DFT results

Fe5B6 [Cmmm] by r2SCAN+rVV10 → bulk modulus 249 GPa
trigonal P2 Sr1 Zn2 [P-3m1] by DFT-HSE06 → volume 21 Å³ per atom
Sn3SbSe6 [P21/m] by DFT-HSE06 → calculated band gap 0.0 eV
InGaAl2O6 [C2/m] by r2SCAN+rVV10 → volume 11 Å³ per atom